Simulation summary

According to transition-state theory on HSE06-D3(BJ)//r²SCAN+rVV10, (1-ethyl-1,4-cyclohexadiene)(ethylbenzene)ruthenium adsorbed on a full inhibitor layer of acetic acid (bound by AcOH + OH* → C2H3O2* + H2O; 3.4 per nm²), less one molecule per cell, on a-SiO$_{2}$ with a surface OH coverage of 4.1 per nm² (10 Pa gas pressure, 1.45 nm² cell) (remark: not checked against measurements; crowded by its periodic images; one patch of a glass that a learned potential made; the slab has a lower form; with estimated vibrations) has a log10 θ$_{eq}$ of the intact molecule at 250 °C, neglecting reactions of -7.4. At the rev-vdW-DF2 level, the bond scission of adsorbed NHN that gives N$_{2}$* and H* on tungsten (110) (remark: this method missed its lab check) shows an activation energy from the adsorbed reactant of 1.19 eV. According to r²SCAN+rVV10, the band of the Si-H stretch of SiH bonded to three Si (12 modes per cell) on Si(110), with one H on each top Si atom (1.3 nm² cell) has a mean bond distance of the stretching bonds of 1.495 angstrom and a longitudinal interatomic force constant (Cartesian IFC) of the bond of 15.8 eV/Å². According to r²SCAN+rVV10, layered hexagonal (held flat) AlN with Dy on 33.3% of the cation sites (stress-free, one quasi-random Al32Dy16N48 cell) (remark: not checked against measurements) has a ΔE relative to wurtzite of 225.8 meV per formula unit. At the TASK on r²SCAN geometries level, Ga-substituted SiGe (F-43m, 0.926% Ga occupancy on the Ge site, 2.2×10²⁰ cm⁻³) (neutral dopants arranged periodically in an ordered alloy, fixed undoped r2SCAN cell, without spin-orbit interaction) (remark: not checked against measurements) shows a shift of the valence band maximum on doping, referenced to the host atomic cores of 0.044 eV, a valence-band-edge spectral weight after doping of 98 %, a Ga character of the VBM of 1.5 %, a CBM shift upon doping, with host-core alignment of 0.018 eV, an unfolded weight at the conduction band edge E$_{c}$ of 99 % and an atom-projected weight of Ga at the conduction band edge E$_{C}$ of 0.3 %. According to r²SCAN+rVV10, Nb on Mo's site beside an adatom of H in free-standing monolayer 2H-MoSe2 has a stable charge state at midgap Fermi level of 0.00 e. At the LAK + Landauer transport level, C at the Σ11 [1$\bar{1}$0] symmetric tilt grain boundary with (113) boundary plane in fcc Rh (interstitial, 1.19 solute atoms/nm²) (remark: the same calculation in r2SCAN missed its lab check on pure metals' clean boundaries; may not be converged) shows a solute-induced increase in specific grain boundary resistance of 0.016 fΩ m², a resistance–area product (RA) of 0.202 fΩ m², a ⟨R⟩, average electron reflection probability of 32.4 % and a Landauer–Büttiker conductance per unit area of 1.608 ×10¹⁵ S/m². At the TASK on r²SCAN geometries level, Si3Ge (P-4m2) with P on 12.5% of the Ge sites (1.5×10²¹ cm⁻³) (ordered alloy, periodic array of neutral dopants, at the undoped r2SCAN lattice, no spin-orbit coupling) (remark: not checked against measurements) shows an energy of the conduction valley at 0.33 of the way from Γ to Z relative to the band edge (undoped host) of 0.254 eV and a change on doping in the energy of the conduction valley at 0.33 of the way from Γ to Z relative to the band edge of 0.048 eV. According to RPBE//rev-vdW-DF2, the surface step HI* + O* → OH* + I* on an Ru(0001) slab carrying 11.8 preadsorbed O atoms per nm² (supercell area of 1.02 nm²) (remark: not checked against measurements) has a reaction energy E$_{rxn}$, non-interacting separate adsorbates of -1.16 eV. At the scalar-relativistic r²SCAN level, an isolated pair of neutral C and Lu atoms (lowest electronic state found, positive if the Lu end is positive) shows a μ at 1.1 Å separation of 2.39 D, a μ at 1.2 Å separation of 1.93 D, a μ at 1.3 Å separation of 2.93 D, a μ at 1.4 Å separation of 3.46 D, a μ at 1.5 Å separation of 4.01 D and a μ at 1.6 Å separation of 4.64 D. According to a collision-limit estimate on r²SCAN-D4//PBE0-D3(BJ), the gas-phase reaction Si(CH2Ph)F3 → SiF3 + CH2Ph (remark: not checked against measurements) has a log10(k∞,max/s⁻¹) at 200 °C of -17.2, a log10(k∞,max/s⁻¹) at 300 °C of -10.8 and a log10(k∞,max/s⁻¹) at 400 °C of -6.3. According to ωB97X-D3(BJ), gaseous SnCl2(AsH3) (name: (arsine)dichlorotin) has a r(Sn-Cl) (center to ligand) of 2.400 angstrom, a tin–arsenic distance of 2.822 angstrom, an arsenic–tin–chlorine angle of 80 degrees and a bond angle ∠(Cl–Sn–Cl) of 97 degrees.